Calculated properties

formula & system & method & remark & segregation energy from a substitutional site in bulk Rh (negative if bound) [eV] \\
\hline
Mn segregated at the Σ9 (114)[1$\bar{1}$0] symmetric tilt grain boundary in fcc Rh & substituting for Rh 0.7 Å from the boundary plane, one solute atom per 1.23 nm² & r²SCAN & this method missed its lab check & -0.08 \\